[LAK on r2SCAN geometries] amorphous oxide with a metal composition of In:Ga:Zn = 4:2:3, O atom (bonded to 3 In; 2.87 Å from the defect) at interstitial H (charge -1; as H on metal; nearest metals In at 1.7 Å, In at 2.4 Å, In at 3.1 Å, Zn at 3.3 Å and Zn at 3.6 Å) (remark: such values missed their lab check; a learned potential made the glass; usually not the lowest form at this charge): ¹⁷O quadrupole coupling constant (C_Q) = 4.77 MHz
[r²SCAN] reduced-density amorphous InGaZnO₄ (ρ = 5.53 g cm⁻³), O atom (bonded to 1 In, 2 Ga and 1 Zn; 2.92 Å from the defect) at interstitial H (charge +1; as a hydroxyl; nearest metals Zn at 2.5 Å, Ga at 2.5 Å, Zn at 2.5 Å, Ga at 2.7 Å and Zn at 3.0 Å) (remark: such values missed their lab check; a learned potential made the glass; the sign means little, as η is near 1): ¹⁷O quadrupole coupling constant (C_Q) = 2.03 MHz, quadrupole asymmetry parameter η = 0.98
[r²SCAN] amorphous oxide with a metal composition of In:Ga:Zn = 1:2:1, O atom (bonded to 1 In, 1 Ga and 1 Zn; 1.98 Å from the defect) at interstitial H (charge +1; as a hydroxyl; nearest metals Ga at 2.4 Å, Ga at 2.4 Å, Zn at 2.4 Å, Ga at 2.7 Å and Zn at 2.9 Å) (remark: such values missed their lab check; a learned potential made the glass): ¹⁷O quadrupole coupling constant (C_Q) = 4.22 MHz, quadrupole asymmetry parameter η = 0.75
[HSE06 on r2SCAN geometries] amorphous oxide with a metal composition of In:Ga:Zn = 1:4:1, O atom (bonded to 1 In and 2 Ga at 1.90 to 2.20 Å), defect-free, melt-quenched sample 1 (remark: such values missed their lab check; a learned potential made the glass): ¹⁷O quadrupole coupling constant (C_Q) = 5.84 MHz
[LAK on r2SCAN geometries] amorphous In₂O₃, O atom (bonded to 3 In; 3.66 Å from the defect) at an O vacancy holding one H (charge +1; as H on metal; the missing O was bonded to 3 In; nearest metals In at 2.2 Å, In at 2.2 Å, In at 2.3 Å, In at 3.8 Å and In at 3.8 Å) (remark: such values missed their lab check; a learned potential made the glass): ¹⁷O quadrupole coupling constant (C_Q) = 4.06 MHz
[r²SCAN] amorphous indium-zinc oxide (1:3 In:Zn), O atom (bonded to 1 In and 3 Zn; 2.91 Å from the defect) at interstitial H (charge -1; as H on metal; nearest metals Zn at 1.7 Å, Zn at 1.8 Å, Zn at 2.5 Å, Zn at 2.6 Å and Zn at 3.0 Å) (remark: such values missed their lab check; a learned potential made the glass; usually not the lowest form at this charge; includes a lasting rearrangement of the glass): ¹⁷O quadrupole coupling constant (C_Q) = 3.12 MHz, quadrupole asymmetry parameter η = 0.16
[r²SCAN] amorphous In-Ga-Zn oxide (In:Ga:Zn = 1:1:4), O atom (bonded to 1 In and 3 Zn at 2.00 to 2.11 Å), defect-free, quenched sample 1 (remark: such values missed their lab check; a learned potential made the glass): ¹⁷O quadrupole coupling constant (C_Q) = 3.25 MHz, quadrupole asymmetry parameter η = 0.62
[LAK on r2SCAN geometries] amorphous In-Ga-Zn oxide (In:Ga:Zn = 1:3:2), O atom (bonded to 1 Ga and 2 Zn; to 1 Ga and 3 Zn without the defect; 1.80 Å from the defect) at an O vacancy holding one H (charge +1; as H on metal; the missing O was bonded to 1 In, 1 Ga and 2 Zn; nearest metals Ga at 1.8 Å, Zn at 1.9 Å, In at 2.4 Å, Zn at 2.6 Å and Ga at 3.6 Å) (remark: such values missed their lab check; a learned potential made the glass): ¹⁷O quadrupole coupling constant (C_Q) = 4.26 MHz